Simulation summary

compound  space group  case  theory  remark  result  measured
VFeGaC  P-3m1  -  LDA  -  mean density of states in a window of roughly ±0.2 eV centred on EF 0.604 states/eV per atom; spin polarization ratio near the Fermi energy -50.05 %; maximum site-projected spin moment 1.184 μ_B  -
Ge3Si4C3  R3m  +4.5% uniaxial strain along [11-20], other dimensions held  GFN1-xTB (tight binding)  -  mean density of states in a window of roughly ±0.2 eV centred on EF 0.080 states/eV per atom  -
KNaCdSnS4  C2  -  HSE06  doubtful: the cells may differ in a second way, such as a distortion that only some of them made, so their differences needn't come from the stated change  computed energy gap 2.26 eV  -
FeSi2  Cmce  +1.5% biaxial strain in the (100) plane  TASK  -  computed energy gap 1.10 eV  unstrained FeSi2 (Cmce): band gap 0.87 eV (direct, optical absorption)
Ta4CrMo  Amm2  -  r2SCAN  -  mean density of states in a window of roughly ±0.2 eV centred on EF 0.824 states/eV per atom  -
Ni2AuAl4  R-3m  -  r2SCAN+rVV10  -  average volume per atom 15.5 Å3/atom  -
DyCu2Sn2  I4/mmm  -  PBEsol  -  average volume per atom 20.2 Å3/atom  -
Cd2Fe3Ge  R-3m  -  PBEsol  -  D_calc 8.976 g cm⁻³; average nearest-neighbor distance 2.571 Å; lattice constant a 5.054 Å; c 11.67 Å; average distance from the Cd site to its 16 nearest neighbors 2.939 Å  -
RbGeCl3  Pmn2_1  -  LDA  doubtful: it includes the strain energy of another functional's geometry  ΔE (vs. R-3 phase) -14.17 meV per atom  -
In2TiF6  C2/m  -  r2SCAN  -  reciprocal of the direction-averaged inverse hole effective mass 0.694 m_e; 50th-percentile optical transition energy 5.363 eV  -
Ge2Bi2S5  P-3m1  -  r2SCANh  -  absorption edge at α = 10 μm⁻¹ 1.812 eV; reflectance at 589 nm 49.03 %; n(589 nm) 5.504; optical extinction coefficient at a wavelength of 589 nm 0.945; n(193 nm) 0.792; optical extinction coefficient at a wavelength of 193 nm 2.065  -
TaWMo4CuIr  Pmm2  -  MACE-MPA-0 (machine-learned potential)  -  isotropic shear modulus μ (Hill approximation) 87.44 GPa; Young's modulus (Voigt–Reuss–Hill average) 236.8 GPa; Poisson's ratio (Hill) 0.354; polycrystalline P-wave velocity 5.361 km/s; S-wave velocity of the polycrystalline material 2.549 km/s; θD from elastic constants 342.4 K  -
Fe6IrAl  R-3m  -  r2SCAN  -  D_calc 9.226 g cm⁻³; average nearest-neighbor distance 2.510 Å; lattice constant a 4.123 Å; c 20.33 Å; average distance from the Al site to its 8 nearest neighbors 2.534 Å  -
MoNbV2C3  R3m  -  MACE-MPA-0 (machine-learned potential)  -  formation energy per atom -0.41 eV/atom  -
Hf3PbO  Cmcm  -  AM05  -  computed energy gap 0.00 eV  -
Nb2V2CN3  Cmmm  -  LDA  doubtful: it includes the strain energy of another functional's geometry  formation energy per atom -1.33 eV/atom  -
CsHgInCl6  P312  -  TPSSh  -  computed energy gap 3.80 eV  -
Li4Au3Sb  I4/mmm  -  PBEsol  -  mean density of states in a window of roughly ±0.2 eV centred on EF 0.173 states/eV per atom; isotropic shear modulus μ (Hill approximation) 29.28 GPa; Young's modulus (Voigt–Reuss–Hill average) 75.54 GPa; C11 118.3 GPa; C12 41.54 GPa; C13 39.83 GPa  -
Sc2FeC2  C2/m  -  PET-OMat-S (machine-learned potential)  -  lowest ω_opt(Γ) (< 0 if imaginary) 142.4 cm⁻¹  -
Y3Zn2Ga  P-3m1  +2.4% biaxial strain in the (0001) plane  PBEsol  -  mean density of states in a window of roughly ±0.2 eV centred on EF 0.918 states/eV per atom; energy difference ΔE with respect to the unstrained lattice 12.13 meV per atom; mean in-plane normal stress in the tension-positive convention 3.523 GPa  -
Cd4SSe2Te  P4/mmm  at 4.5 GPa  PBEsol  -  mean density of states in a window of roughly ±0.2 eV centred on EF 0.185 states/eV per atom  -
Y2WMoGe2C  Cm  -  SevenNet-0 (machine-learned potential)  -  average volume per atom 18.7 Å3/atom  -
Na2Se5  C2/m  -  HSE06  -  average distance from the Na site to its 9 nearest neighbors 3.288 Å  -
Zn2NiO3  P-3m1  -  TASK  -  average electron effective mass 0.28 m_e  -
ScCr5  C2/m  -  PBEsol  -  formation energy per atom 0.23 eV/atom  -
Ti3C2As  P6_3/mmc  -3% biaxial strain in the (10-10) plane  OFR2  -  mean density of states in a window of roughly ±0.4 eV centred on EF 0.370 states/eV per atom  -
Al3N2As  Cmc2_1  +0.75% biaxial strain in the (001) plane  HSE06  -  computed minimum direct energy gap 2.946 eV; reciprocal of the direction-averaged inverse hole effective mass 0.902 m_e; energy difference ΔE with respect to the unstrained lattice 1.484 meV per atom; mean in-plane normal stress in the tension-positive convention 2.416 GPa  -
beta-MoSi2  P6_222  +1.5% uniaxial strain along [0001]  r2SCAN  -  computed minimum direct energy gap 0.769 eV  -
Zn3Hg2SeTe4  R3m  -  Stillinger-Weber (force field)  -  average volume per atom 29.1 Å3/atom  -
MgTiO3  P4mm  -  rev-vdW-DF2  doubtful  average electron effective mass 1.01 m_e  -
Li2AgTaSeS3  P1  -  PBE0  -  computed energy gap 1.31 eV  -
Cd6STe5  P3m1  -  PBEsol  -  optical extinction coefficient at a wavelength of 193 nm 2.044  -